Simulation summary

| Compound | Symmetry | Method | Energy difference ΔE with respect to the I4/m ordered configuration [meV/atom] |
|---|---|---|---|
| Sr2TiSnO6 | P4/mbm, No. 127 | SevenNet-l3i5 (machine-learned potential) | -2.272 |